Computed values

According to RPBE on rescaled r2SCAN geometries, a free-standing 1.28 nm thick (0001) film of WC (P-6m2) (9 atomic layers, both faces W-terminated) (remark: not checked against measurements) has an excess energy over the bulk crystal (0 K, surplus atoms referred to W metal) of 0.324 eV/atom and an excess energy per nominal surface area (0 K, surplus atoms referred to W metal) of 3.14 J/m².